According to r²SCAN+U, AlWO4 [Cmmm] has a relative change in cell parameter a (%) for a relative volume change of 1% of 0.29, a relative change in lattice constant b (%) for a volume expansion of 1% of 0.29 and a per cent change in c-axis length for a unit-cell volume change of 1 per cent of 0.42.
At the r2SCAN meta-GGA level, DyCuAl [P-62m] shows a bulk resistivity at room temperature of 37.0 μΩ-cm.
According to r2SCAN meta-GGA, the silver gold selenide Ag3AuSe2 [I4_132] has an isotropic average of the static dielectric tensor of 22.1, a mean polar phonon frequency of 14 meV and an average phonon energy ⟨ħω⟩ of 11 meV.
According to r²SCAN + spin-orbit coupling, the zirconium selenide ZrSe5 [Cmcm] (remark: The undoped crystal's own electrons and holes change the coefficient by 10 μV/K or more up to 10¹⁸ per cm³ at 300 K, up to 10¹⁹ at 600 K and up to 10²⁰ at 900 K, and the second set's often at heavier doping and lower temperature too. Those values, of which some even have their sign reversed, hang on the gap, and on giving electrons and holes the same relaxation time. r2SCAN usually makes a gap too narrow. HSE06 gives these bands a gap of 0.19 eV) has an intrinsic carrier concentration at 300 K of 6.5e+17 cm⁻³, an intrinsic carrier concentration at 600 K of 7.8e+18 cm⁻³ and an intrinsic carrier concentration at 900 K of 2.4e+19 cm⁻³.
At the r²SCAN+U level, Ba2FeTeO6 [C2/m] (remark: has imaginary modes; without LO-TO splitting) shows a highest phonon wavenumber at q = 0 (without LO–TO splitting) of 720 cm^-1.
At the r²SCAN + spin-orbit coupling level, electrons in Pb2ZrTiO6 [P4mm] shows a Seebeck coefficient S at T = 300 K and doping concentration 1e+18 cm⁻³ of -397 uV/K, a Seebeck coefficient S at T = 300 K and doping concentration 1e+19 cm⁻³ of -214 uV/K, a Seebeck coefficient S at T = 300 K and doping concentration 1e+20 cm⁻³ of -137 uV/K and a Seebeck coefficient S at T = 300 K and doping concentration 1e+21 cm⁻³ of -60 uV/K.
At the r²SCAN+rVV10 and r²SCAN level, the gallium aluminum telluride GaAlTe3 [Cc] (remark: signs depend on the cell's orientation) shows a d11 coefficient of 2.4 pC/N, a d12 coefficient of -2.4 pC/N, a d13 coefficient of 0.2 pC/N, a d15 coefficient of 1.4 pC/N, a d24 coefficient of -5.7 pC/N and a d26 coefficient of -3.3 pC/N.
According to r2SCAN meta-GGA, the strontium tantalum oxide Sr3Ta2O8 [C2/c] has a strongest infrared line wavenumber of 286 cm^-1, a band strength A of the most intense IR absorption of 1309 km/mol, a summed IR intensity ΣI_IR of 9467 km/mol and a wavenumber of the highest-lying longitudinal polar phonon of 777 cm^-1.
At the HSE06 + spin-orbit coupling level, hole carriers in Ge2Sb2Te5 [Cm] shows a Seebeck coefficient S at T = 900 K and doping concentration 1e+18 cm⁻³ of -40 uV/K, a Seebeck coefficient S at T = 900 K and doping concentration 1e+19 cm⁻³ of -36 uV/K, a Seebeck coefficient S at T = 900 K and doping concentration 1e+20 cm⁻³ of 13 uV/K and a Seebeck coefficient S at T = 900 K and doping concentration 1e+21 cm⁻³ of 96 uV/K.
According to r²SCAN+U and HSE06, Th2S3-type Ti2O3 has an ion-clamped dielectric constant of 10.9, a phonon contribution to the static permittivity of 10.1, a refr. index of 3.29, a n_max − n_min of 0.994, a normal-incidence reflectivity from ε∞ of 0.285 and an electronic polarizability αe of 8.45 Å³ per formula unit. In the lab, Ti2O3 (R-3c) shows an electronic permittivity of 31.2 (in the basal plane, IR reflectance oscillator fit).
At the r²SCAN+U level, FeMg7Si4O16 [P-1] (calculated at 300 K) shows a median group speed of heat-carrying modes in the direction of best heat conduction of 3.3 km/s and a median lifetime of heat-carrying phonons along the direction of highest thermal conductivity of 6.7 ps.
At the HSE06 hybrid DFT level, CoS2C2N2 [C2/m] shows an ion-clamped dielectric constant of 4.72, a refr. index of 2.17, a n_max − n_min of 0.771, a normal-incidence reflectivity from ε∞ of 0.137 and an electronic polarizability αe of 13.8 Å³ per formula unit.
According to r2SCAN meta-GGA, CuBe [Pm-3m] has a phonon cutoff energy of 60 meV.
According to r²SCAN+rVV10 and r²SCAN, GeB2F8 [C2] (remark: signs depend on the cell's orientation) has a d34 coefficient of 36.9 pC/N and a d36 coefficient of -4.8 pC/N.
At the HSE06 + spin-orbit coupling level, hole carriers in hafnium sulfide HfS2 [R-3m] shows a (PF/τ)_max (300 K) of 16 ×10¹⁰ W/(m K² s), a (PF/τ)_max (600 K) of 36 ×10¹⁰ W/(m K² s) and a (PF/τ)_max (900 K) of 59 ×10¹⁰ W/(m K² s).
According to r²SCAN+U, the calcium cobalt niobium oxide Ca2CoNbO6 [P2_1/c] (remark: without LO-TO splitting) has a highest phonon wavenumber at q = 0 (without LO–TO splitting) of 820 cm^-1.